Task: estimate the r2SCAN+rVV10 result for the reaction O-H* + SiH2Cl2 → O-SiH2Cl* + HCl (first ligand exchange) on hydroxylated monoclinic ZrO2(-111) with 4.5 bridging OH/nm² (A = 1.33 nm² per surface cell).
Answer: length of the newly formed Si-O bond in the product 1.63 Å

Q: What does r²SCAN give for an In atom (bonded to 5 O; 3.68 Å from the defect) at interstitial H (charge -1; as H on metal; nearest metals Ga at 1.7 Å, Ga at 1.9 Å, In at 3.3 Å, Ga at 3.4 Å and Ga at 3.4 Å) in amorphous In-Ga oxide (In:Ga = 1:2) (remark: such values missed their lab check, which had only other elements; a learned potential made the glass; usually not the lowest form at this charge)?
A: The C_Q(¹¹⁵In) is 247 MHz and the quadrupolar asymmetry is 0.36.

Q: What does r2SCAN+rVV10 give for Mn_3/α-cristobalite SiO2(101), F coverage 4.9 per nm² (lowest-lying isomer found, unreacted with the support) (remark: this method missed its lab check; rests on an intact structure that is metastable against reacting with the surface)?
A: The detachment energy of one atom to an isolated adatom is 1.50 eV.

Task: estimate the r2SCAN on r2SCAN+rVV10 geometries result for a C atom (bonded to 3 H and C) of intact adsorbed EtOH on clean hexagonal 4H-SiC(11-20) (adsorbed at a surface density of 0.93 × 10¹⁴ per cm²) (remark: at best metastable, as a reacted form is lower).
Answer: Bader effective charge of carbon in the ground state 0.16 e, final-state partial charge on C from Bader analysis, including the charge of the core hole -1.10 e and adsorbate Bader electron gain in the core-hole state (overstates charge transfer) 0.13

Q: What does r2SCAN + transition-state theory with a kT/h prefactor give for a terminal O with a dangling bond, attached to one Si, near the interface of SiO2 on Si(111) in model 2 (0.7 Å into the amorphous SiO2 from interface 2, total charge 0, reaction: O-H → bare O + H in a nearby bond) (remark: one path at one site in one model; not checked against measurements)?
A: The base-10 logarithm of the zero-point-corrected forward rate in s⁻¹ at 125 °C is -19.5, the base-10 logarithm of the zero-point-corrected forward rate in s⁻¹ at 400 °C is -6.0, the log10 of the ZPE-corrected reverse rate constant in s⁻¹ at 125 °C is 4.1 and the log10 of the ZPE-corrected reverse rate constant in s⁻¹ at 400 °C is 7.9.

Task: estimate the r2SCAN+rVV10 result for the band of the Si-Ge stretch of GeH3 bonded to Si (mixed with the motion of the slab's own bonds; 2 modes per cell) at the reacting site after the step Ge2H6(g) → GeH3* + GeH3* (at an adatom and the nearest rest atom (bare Si and bare Si)) on clean Si(111)-2×2 with adatoms (1.5 nm² cell) (remark: the product may have lower forms; less sure, as it couples to atoms that were held).
Answer: mean harmonic wavenumber weighted by IR intensity 434 cm^-1 and harmonic wavenumber after deuteration (H → D) 433 cm^-1

Q: What does DD-PBE0 on HSE06 geometries give for the Mn(Hf) defect in zircon-type hafnium(IV) silicate (charge 0, spin 3/2, about C2v symmetry, nucleus: Si with 4 O at 1.60 to 1.64 Å, 2.66 Å from the atom with the most spin) (remark: the isotropic part lacks core polarization)?
A: The isotropic hyperfine interaction with the ²⁹Si nucleus is -5.73 MHz and the anisotropic ²⁹Si hyperfine constant b (A∥ = a + 2b) is -1.05 MHz.

Task: estimate the HSE06 result for the N(O)–Ca(Hf) center in baddeleyite-type hafnium(IV) oxide (charge +2, spin 1/2, on the O site with 3 Hf at a mean 2.08 Å, about C1 symmetry, nucleus: O with 3 Hf at 2.13 to 2.20 Å and 1 Ca at 2.32 Å, 2.68 Å from the atom with the most spin).
Answer: oxygen-17 hyperfine interaction tensor eigenvalue closest to zero 0.14 MHz, ¹⁷O HFC principal value Aii (second largest in magnitude) 0.20 MHz, ¹⁷O principal hyperfine coupling constant (largest in magnitude) -9.45 MHz and core-polarization contribution to the ¹⁷O isotropic hyperfine coupling constant 2.40 MHz